Simulation summary

Compound & Space group & System & Functional & Remark & Result & experiment \\
\hline
monoclinic In2GaAlS6 & C2/c & Zn_Ga defect, 1 in 4 & r²SCAN+SOC & - & computed maximum bandgap in the neighbourhood of the Fermi energy 1.768 eV; computed E_LUMO − E_HOMO 0.000 eV & - \\
triclinic MgGaAlSe2Te2 & P1 & S_Se defect (site 2 of 2), 25% S & HSE & - & computed maximum bandgap in the neighbourhood of the Fermi energy 2.586 eV; computed E_LUMO − E_HOMO 2.586 eV & - \\
InNbO4 & P2/c & Se substituting for In, 1 in 4 & HSE & - & computed maximum bandgap in the neighbourhood of the Fermi energy 1.888 eV; computed E_LUMO − E_HOMO 1.883 eV; total magnetic moment per cell 1 μ_B & - \\
rhombohedral SrZnC2O6 & R-3 & P_O defect, 1 in 24 & r²SCAN & doubtful & computed maximum bandgap in the neighbourhood of the Fermi energy 1.845 eV & - \\
FeC6N6H8O2 & C2/m & F substituting for O, 1 in 4 & HISS & doubtful & computed maximum bandgap in the neighbourhood of the Fermi energy 1.187 eV & - \\
In2Si2O7 & Fd-3m & Bi substituting for In, 1 in 8 & DD-RSH-CAM & - & computed maximum bandgap in the neighbourhood of the Fermi energy 4.580 eV; computed E_LUMO − E_HOMO 4.580 eV & - \\
tetragonal SrCuAs & I41md & Lu_Sr defect, 1 in 10 & HSE & - & computed maximum bandgap in the neighbourhood of the Fermi energy 0.406 eV; computed E_LUMO − E_HOMO 0.000 eV & - \\
GeBi4STe6 & P-3m1 & Br substituting for Te (site 3 of 3), 1 in 18 & r²SCAN+rVV10 & - & computed maximum bandgap in the neighbourhood of the Fermi energy 0.595 eV; computed E_LUMO − E_HOMO 0.000 eV & - \\
monoclinic In2GaSe3 & C2/m & Ga_In× defect (next to 1 In and 3 Se), 36-atom cell & r²SCAN+D3(BJ) & - & computed maximum bandgap in the neighbourhood of the Fermi energy 1.318 eV; computed E_LUMO − E_HOMO 1.318 eV & - \\
rhombohedral MgLa2GeO6 & R-3 & - & DSH & - & computed maximum bandgap in the neighbourhood of the Fermi energy 7.354 eV; computed E_LUMO − E_HOMO 7.354 eV & - \\
rhombohedral Ba2TlNbO6 & R-3 & - & HSE & - & computed maximum bandgap in the neighbourhood of the Fermi energy 3.701 eV; computed E_LUMO − E_HOMO 3.701 eV & - \\
monoclinic Ga3AlAs2Sb2 & Pm & Zn_Ga defect (site 3 of 3), 1 in 12 & HSE & - & computed maximum bandgap in the neighbourhood of the Fermi energy 0.273 eV; computed E_LUMO − E_HOMO 0.000 eV & - \\
tetragonal Sr5Bi2O2 & P4/mmm & Sc_Sr defect (12-fold site), 1 in 20 & HSE & doubtful: the moment doesn't fit the electron count, so bands are partly filled on this k-mesh & computed maximum bandgap in the neighbourhood of the Fermi energy 0.858 eV; computed E_LUMO − E_HOMO 0.000 eV; total magnetic moment per cell 0.750 μ_B; largest atomic spin magnetic moment 0.346 μ_B & - \\
B4 MgSe & - & Rh_Mg defect, 1 in 24 & r²SCAN+rVV10 & - & computed maximum bandgap in the neighbourhood of the Fermi energy 1.426 eV; computed E_LUMO − E_HOMO 1.426 eV & undoped MgSe (zinc blende, F-43m): band gap 4.05 eV (300 K) \\
Sr2AlBiO6 & I4/m & - & r²SCAN+D4 & - & computed maximum bandgap in the neighbourhood of the Fermi energy 2.596 eV; computed E_LUMO − E_HOMO 1.455 eV & - \\
trigonal Cd3Hg2ZnS6 & P3m1 & P_S defect (next to 4 Cd), 1 in 18 & r²SCAN+rVV10 & doubtful & computed maximum bandgap in the neighbourhood of the Fermi energy 0.552 eV & - \\